Crystal, Space group, Case, Theory, "Shortest As–P separation, defect charge -1 [Å]", As dopant offset from the lattice site at q = -1 [Å]
AlGa3P4, #215, "As(Al) center, chemically ordered alloy", r2SCAN, 2.39, 0.97